Simulation summary

crystal	case	theory	remark	O 1s binding energy shift with respect to the average in defect-free amorphous SiO₂ at 3–5.5 Å from the metal [eV]	O 1s ΔBE, initial-state part (ref. mean line 3–5.5 Å from the metal in defect-free a-SiO₂) [eV]	O 1s final-state shift relative to the mean line of defect-free amorphous SiO₂ between 3 and 5.5 Å from the metal [eV]
TaN(001)/amorphous SiO₂/TaN(001) with an excess of 4.0 O atoms nm⁻²	O atom (bonded to 1 Si at 1.64 Å and 1 Ta at 1.91 Å with an angle of 134°; 2.5 Å from the defect's centre; 2.0 Å into the amorphous SiO2 from the electrode's outer plane) at an O vacancy (3.9 Å into the amorphous SiO2 from the electrode's outer plane) in a stack	PBEsol ΔSCF on r2SCAN geometries	atoms' shifts narrowly missed their lab check; one small model of the interface; the shift's zero is unsure by a few tenths of an eV	-1.33	0.23	-1.56